When orthorhombic Be<sub>3</sub>OF<sub>4</sub> (space group No. 46) is calculated with r2SCAN meta-GGA, the volume is 9.3 Å³ per atom.
When CdSnSBr2 (space group Cmcm) is calculated with G0W0@r2SCAN, the theoretical excess of the least direct gap over the band gap by G0W0, before the exciton is 0.09 eV.
We ran r2SCAN+rVV10 on monoclinic Cs<sub>2</sub>Tl<sub>4</sub>Se<sub>3</sub> (space group No. 12) and found that its bulk modulus is 15 GPa.
We ran GGA-PBE on cubic VFe<sub>2</sub>B (space group No. 225) and found that its net magnetic moment is 0.00 μB per atom.
When tetragonal U<sub>2</sub>O<sub>2</sub>Te (space group No. 139) is calculated with r2SCAN meta-GGA, the theoretical band gap is 0.33 eV.
When orthorhombic BeB<sub>2</sub>C<sub>2</sub> (space group No. 62) is calculated with a learned potential, on a structure that the potential relaxed and DFT didn't, the volume by a learned potential, on a structure that it relaxed and DFT didn't is 8.67 Å³ per atom, the formation energy by a learned potential, on a structure that it relaxed and DFT didn't is -0.042 eV per atom and the energy above rivals by a learned potential, on a structure that it relaxed and DFT didn't is 134 meV per atom.
When cubic LiNi<sub>3</sub>C (space group No. 221) is calculated with GGA-PBE, the formation energy is -0.06 eV per atom.
We ran r2SCAN meta-GGA on tetragonal Sr<sub>2</sub>MnOsO<sub>6</sub> (space group No. 82) and found that its theoretical band gap is 0.00 eV.
When BaCa2 (space group P6/mmm) is calculated with r2SCAN meta-GGA, the formation energy is 0.05 eV per atom.
When Co3Fe2F15 (space group P1) is calculated with r2SCAN+U, the largest atomic moment is 4.04 μB, the magnetisation is 0.00 T and the lead of parallel spins over the best other order is -183 meV per magnetic atom.
When orthorhombic Ca<sub>3</sub>Au<sub>2</sub>In (space group No. 65) is calculated with r2SCAN meta-GGA, the net magnetic moment is 0.00 μB per atom.
When FeMoO(PO4) (space group Imma) is calculated with r2SCAN+U, the volume is 12.0 Å³ per atom.